We ran r²SCAN+rVV10//rev-vdW-DF2 on the dissociation of adsorbed N2H4 into adsorbed NH2NH and H on Mo(110) with 1.7 preadsorbed ethylbenzene molecules per nm² (1.75 nm² cell, PhEt: ethylbenzene) (remark: the same calculation in rev-vdW-DF2 missed its lab check on clean surfaces' barriers; the search may have missed a lower arrangement of the layer; the clean surface's cell may differ in width) and found that its change in transition-state energy from the clean surface, with both energies relative to the gas is 0.36 eV. When the reaction Ru(acac)3* → Ru(CH3C(O)CHC(CH2)O)(acac)2* + H* on Ru(0001) precovered with 3.8 NH per nm² (1.59 nm² cell, acac: acetylacetonate) is calculated with RPBE//rev-vdW-DF2, the change in transition-state energy from the clean surface, with both energies relative to the gas is 1.08 eV.